When Li2IrCd (No. 139) is calculated with r2SCAN, the heat of formation is -0.11 eV/atom. We ran r²SCAN+D3(BJ) on C7H7IO4 (No. 2) and found that its heat of formation is -0.52 eV/atom. We ran LDA on Ta2TiCo9 (R3m) and found that its heat of formation is -0.35 eV/atom. We ran r2SCAN on Ga6Hf5 (No. 65) and found that its heat of formation is -0.54 eV/atom. When PtZrSe2Te2 (No. 8) is calculated with PET-OMat-S (machine-learned potential) (remark: doubtful: it includes the strain energy of another functional's geometry), the heat of formation is -0.72 eV/atom. We ran r2SCAN on InLi2BS4 (No. 82) and found that its heat of formation is -1.02 eV/atom. We ran PBEsol on RuPtPdNi5 (P4/mmm) and found that its heat of formation is 0.05 eV/atom. When B2 iron monosilicide is calculated with PBEsol, the heat of formation is -0.64 eV/atom. As measured, FeSi (FeSi type, P213) has a formation enthalpy of -19.2 kcal/mol. When CoNi2In3 (P4/mmm) is calculated with OFR2, the heat of formation is -0.05 eV/atom. We ran PET-OMat-S (machine-learned potential) on HgFe8 (No. 139) and found that its heat of formation is 0.17 eV/atom. We ran PBEsol on Pt8Ge (I4/mmm) and found that its heat of formation is -0.11 eV/atom. When AlB2N2As (No. 44) is calculated with RPA@r²SCAN (remark: doubtful: it includes the strain energy of another functional's geometry), the heat of formation is -0.48 eV/atom. We ran PBEsol on Fe3WTi2 (No. 123) and found that its heat of formation is -0.25 eV/atom. We ran MACE-MPA-0 (machine-learned potential) on Ba2Mg4CoPt (Pm) and found that its heat of formation is -0.23 eV/atom. We ran r2SCAN on Al4In2N3As3 (No. 156) and found that its heat of formation is -0.42 eV/atom. We ran optB88-vdW on AgSe2O5 (C2/c) (remark: doubtful: it includes the strain energy of another functional's geometry) and found that its heat of formation is -0.44 eV/atom. We ran LDA on Ta3Nb5N8 (P3m1) (remark: doubtful: it includes the strain energy of another functional's geometry) and found that its heat of formation is -1.56 eV/atom. We ran r2SCAN on Cd3FeLu4 (No. 123) and found that its heat of formation is -0.19 eV/atom. We ran r²SCAN+D3(BJ) on C12H24P2Te2 (No. 2) and found that its heat of formation is -0.09 eV/atom. When Ni4Os (No. 71) is calculated with vdW-DF2, the heat of formation is 0.06 eV/atom. When Co8Ti (No. 139) is calculated with mBEEF (remark: doubtful: it includes the strain energy of another functional's geometry), the heat of formation is -0.15 eV/atom. When Ge3Si7 (Cm) is calculated with PBEsol, the heat of formation is 0.02 eV/atom. When GaNiAuTi (No. 216) is calculated with r2SCAN, the heat of formation is -0.37 eV/atom. We ran r²SCAN+rVV10 on CrPdS4 (No. 10) and found that its heat of formation is -0.55 eV/atom.